## inverse spinel Zn2SnO4 [No. 74], Cl_i defect
r2SCAN results
remark: with the framework broken
binding energy of a single interstitial Cl atom: -4.03 eV

## Zr2TiN [No. 71], Cl_i defect
r2SCAN results
binding energy of a single interstitial Cl atom: 0.67 eV
partial atomic volume of a single added Cl atom: 12.2 Å^3
change in the cell's net magnetic moment due to a single chlorine interstitial: 0.00 Bohr magnetons

## Sc5SbTe5 [No. 12], Cl_i defect
r²SCAN+rVV10 results
binding energy of a single interstitial Cl atom: 0.62 eV
partial atomic volume of a single added Cl atom: 15.8 Å^3
change in the cell's net magnetic moment due to a single chlorine interstitial: 0.00 Bohr magnetons

## γ-Nb4N3 [No. 139], Cl_i defect
r2SCAN results
binding energy of a single interstitial Cl atom: -2.46 eV
partial atomic volume of a single added Cl atom: 14.8 Å^3
change in the cell's net magnetic moment due to a single chlorine interstitial: 0.00 Bohr magnetons

## Fe2Pd [No. 227], Cl_i defect
r2SCAN results
binding energy of a single interstitial Cl atom: -3.25 eV
partial atomic volume of a single added Cl atom: 24.2 Å^3
change in the cell's net magnetic moment due to a single chlorine interstitial: 0.67 Bohr magnetons

## Co4Ni15Ge [No. 123], Cl_i defect
r2SCAN results
remark: with the framework broken
binding energy of a single interstitial Cl atom: -4.39 eV

## TiV3C [Pnma], interstitial Cl
r2SCAN results
binding energy of a single interstitial Cl atom: 0.10 eV
partial atomic volume of a single added Cl atom: 15.1 Å^3
change in the cell's net magnetic moment due to a single chlorine interstitial: 0.00 Bohr magnetons

## Co8Ga [No. 139], Cl_i defect
r2SCAN results
remark: with the framework broken
binding energy of a single interstitial Cl atom: -4.66 eV

## Sc3In2Te6 [No. 12], Cl_i defect
r²SCAN+rVV10 results
remark: with the framework broken
binding energy of a single interstitial Cl atom: 0.82 eV

## Zr2Ti2GaC3 [No. 194], Cl_i defect
r2SCAN results
remark: with one Ga atom pushed out of its site, with the framework broken
binding energy of a single interstitial Cl atom: 0.74 eV

## HfTaC [No. 62], Cl_i defect
r2SCAN results
binding energy of a single interstitial Cl atom: -1.36 eV
partial atomic volume of a single added Cl atom: 12.2 Å^3
change in the cell's net magnetic moment due to a single chlorine interstitial: 0.00 Bohr magnetons

## SrLaGa4 [No. 191], Cl_i defect
r2SCAN results
binding energy of a single interstitial Cl atom: 1.51 eV
partial atomic volume of a single added Cl atom: 22.7 Å^3
change in the cell's net magnetic moment due to a single chlorine interstitial: 0.00 Bohr magnetons

## Hf5Ge4 [No. 62], Cl_i defect
r2SCAN results
binding energy of a single interstitial Cl atom: -1.81 eV
partial atomic volume of a single added Cl atom: 19.4 Å^3
change in the cell's net magnetic moment due to a single chlorine interstitial: 0.00 Bohr magnetons

## Ti3Ga2N [No. 213], Cl_i defect
r2SCAN results
remark: with one N atom pushed out of its site, with the framework broken
binding energy of a single interstitial Cl atom: -2.50 eV

## LaNi2ZnAl4 [No. 71], Cl_i defect
r2SCAN results
binding energy of a single interstitial Cl atom: -0.33 eV
partial atomic volume of a single added Cl atom: 27.9 Å^3
change in the cell's net magnetic moment due to a single chlorine interstitial: 0.00 Bohr magnetons

## rock-salt InP [No. 225], Cl_i defect
r2SCAN results
remark: with one P atom pushed out of its site, sensitive to the k-mesh, with the framework broken
binding energy of a single interstitial Cl atom: 2.26 eV

## LaNi4Si [Cmmm], interstitial Cl
r2SCAN results
binding energy of a single interstitial Cl atom: -1.76 eV
partial atomic volume of a single added Cl atom: 13.9 Å^3
change in the cell's net magnetic moment due to a single chlorine interstitial: 0.00 Bohr magnetons

## Sc2NiAl8 [No. 123], Cl_i defect
r2SCAN results
binding energy of a single interstitial Cl atom: -2.21 eV
partial atomic volume of a single added Cl atom: 16.8 Å^3
change in the cell's net magnetic moment due to a single chlorine interstitial: 0.00 Bohr magnetons

## Sc4HfN4 [R-3m], interstitial Cl
r2SCAN results
binding energy of a single interstitial Cl atom: 2.57 eV
partial atomic volume of a single added Cl atom: 10.6 Å^3
change in the cell's net magnetic moment due to a single chlorine interstitial: 0.00 Bohr magnetons

## Hf3MoC4 [No. 166], Cl_i defect
r2SCAN results
remark: with one C atom pushed out of its site, with the framework broken
binding energy of a single interstitial Cl atom: -2.16 eV

## CdZn3Te4 [No. 215], Cl_i defect
r²SCAN+rVV10 results
remark: with the framework broken
binding energy of a single interstitial Cl atom: -0.63 eV

## Fe5Co [No. 65], Cl_i defect
r2SCAN results
binding energy of a single interstitial Cl atom: -4.37 eV
partial atomic volume of a single added Cl atom: 22.2 Å^3
change in the cell's net magnetic moment due to a single chlorine interstitial: 0.85 Bohr magnetons

## α-Al2O3 [R-3c], interstitial Cl
r2SCAN results
binding energy of a single interstitial Cl atom: -10.00 eV
partial atomic volume of a single added Cl atom: 18.9 Å^3
change in the cell's net magnetic moment due to a single chlorine interstitial: 1 Bohr magnetons

## ScNi4Ge2 [No. 136], Cl_i defect
r2SCAN results
binding energy of a single interstitial Cl atom: -2.32 eV
partial atomic volume of a single added Cl atom: 18.0 Å^3
change in the cell's net magnetic moment due to a single chlorine interstitial: 0.00 Bohr magnetons